Q: What does HSE03+SOC give for NiSbAs (space group No. 31)?
A: The calculated band gap is 0.0 eV.